Simulation summary

Compound & Space group & System & Theory & Remark & Result \\
\hline
gaseous SbOBr & - & name: bromooxoantimony & ωB97M-V//ωB97X-D3(BJ) & - & Sb 5p character of the added electron's orbital in the geometry-optimised anion 70 %; O 2p character of the added electron's orbital in the geometry-optimised anion 22 %; Br 4p character of the added electron's orbital in the geometry-optimised anion 4 %; rms radius of the added electron's orbital at the anion equilibrium geometry 1.9 Å \\
CH3CH(CH3)NCCHNC(CH)CH3* → CH3CH(CH3)NCCHNC(C)CH3* + H* on Al/Co-terminated CoAl(110) & - & - & RPBE//rev-vdW-DF2 & not checked against measurements; the program warned about an electronic state & reaction energy with each species adsorbed separately 0.00 eV \\
amorphous In-Ga-Zn-O (In:Ga:Zn = 2:2:1) & - & O atom (bonded to 2 In and 1 Ga; 2.47 Å from the defect) at interstitial H (charge -1; as a hydroxyl; nearest metals Ga at 2.7 Å, In at 2.7 Å, In at 2.8 Å, In at 2.9 Å and In at 3.1 Å) & HSE06 on r2SCAN geometries & such values missed their lab check; a learned potential made the glass; metals trap two of the electrons, and in HSE06 such forms are almost never as stable as charge +1 & ¹⁷O quadrupole coupling constant (C_Q) 5.63 MHz \\
a shorted capacitor of wurtzite Al0.67Sc0.33N (0001) between Pt(111) electrodes & - & 8 cation planes thick, ordered alloy with zigzag chains of the rarer cation, fcc Pt strained to fit the film, abrupt single-domain model, with 1/3 N removed for each outermost cation at its top interface, polarized toward the top interface & r2SCAN+rVV10 & not checked against measurements; includes any change in the interface's reconstruction & energy change from the stoichiometric interface (relative to N2 at 0 K, uncorrected) 2.31 eV per N removed \\
the reactant complex of the gas-phase oxidative addition MoCp(CO)(NO) + SiH2Cl2 → Mo(SiH2Cl)CpCl(CO)(NO) & - & singlet & ωB97X-D3(BJ) & - & interatomic distance R(Si-Cl) for the bond cleaved during the reaction 2.08 Å; bond order (Mayer) of the Si–Cl bond broken on going from reactants to products 1.08; separation of the molybdenum and silicon atoms between which the reaction forms a bond 2.43 Å; Mo-Si MBO (bond formed on reaction) 0.84; separation of the molybdenum and chlorine atoms between which the reaction forms a bond 3.67 Å; Mo-Cl MBO (bond formed on reaction) 0.04 \\
low-density amorphous InGaZnO4 (5.24 g/cm³) & - & O atom (bonded to 1 In and 2 Ga; 3.16 Å from the defect) at an O vacancy (charge 0; the missing O was bonded to 2 In and 2 Zn; nearest metals In at 1.7 Å, Zn at 1.9 Å, In at 2.1 Å, Zn at 2.1 Å and Ga at 3.4 Å) & r²SCAN & not checked against measurements; a learned potential made the glass; with the core hole its sign may differ & initial-state O 1s core-level binding energy shift relative to the O average in the defect-free film -0.18 eV; O 1s BE shift (initial state only, same atom, defective minus pristine) -0.19 eV \\
a Si dangling bond (backed by three C) near the interface of SiO2 on the polar faces of 4H-SiC & - & 0.8 Å into the 4H-SiC from interface 1, the Si face, (0001), of 4H-SiC against SiO2, total charge -1, reaction: Si-H + H in a bond of the channel → bare Si + H2 & r²SCAN & one path at one site in one model; the bonds that change differ from those named; an end point may not be fully relaxed; more than one step, with one saddle converged; the path dips below its end; the reactants have a lower arrangement; only H's modes are counted; the same calculation in HSE06 missed its lab check & change in forward barrier height due to zero-point energy, for hydrogen -0.115 eV; ZPE correction to the forward barrier (D) -0.081 eV; zero-point contribution to the barrier of the back reaction with hydrogen 0.032 eV; ZPE correction to the reverse activation energy (D) 0.023 eV; reaction-energy shift from zero-point motion for ¹H -0.148 eV; zero-point energy contribution to ΔE of reaction, with deuterium -0.104 eV \\
α-quartz SiO2 & P3221 & B on Si's site, charge 0, spin 1/2, about C1 symmetry, nucleus: Si with 4 O at 1.61 to 1.62 Å, 4.18 Å from the atom with the most spin & r2SCAN on HSE06 geometries & - & atomic spin population (Voronoi partitioning) 0.000 electrons \\
transition state in the aqueous cleavage of the Zr-O bond of Zr(OH)3-OZr(OH)3 (a cluster model of ZrO2) by NH2OH (by its O) & - & 3 further explicit waters, etchant at 1 mol/L, direct path with no adduct; at this point: Zr-O forms and Zr-O breaks & B3LYP-D4/C-PCM & - & internuclear distance of the scissile Zr–O bond to the leaving group 3.311 Å; imaginary frequency (absolute value) 82 cm^-1 \\
surface reaction SiCH3* + H* → CH4* + Si* on the Ru(0001) surface & - & - & rev-vdW-DF2 & this method missed its lab check; only an estimate, as no saddle converged & E_act vs. separately adsorbed reactants 2.21 eV \\
the gas-phase dissociative ionization e⁻ + BCl3(SMe2) → BCl3 + Me2S⁺ + 2 e⁻ & - & - & B2GP-PLYP-D3(BJ)//ωB97X-D3(BJ) & not checked against measurements & minimum energy thermochemically required for the reaction at 0 K 9.20 eV \\
Sn-doped rutile TiO2 (6 Sn replacing Ti in 8 formula units) & - & one quasi-random cell, stress-free, space group Cm & r2SCAN+rVV10 & not checked against measurements & effective coordination number (ECoN) of Sn 6; maximum Sn displacement from the ideal position 0.05 Å; maximum O displacement from the ideal position 0.09 Å \\